{"compound": "C-doped monoclinic Hf0.5Zr0.5O2 (P21/c) with C on 1.56% of anion sites and charge-compensating vacancies on 1.56% of O sites", "system": "fully relaxed, single Hf16Zr16CO62 SQS", "method": "r²SCAN+rVV10", "effective coordination number of C": 3.9, "mean bond length of C [Å]": 2.147}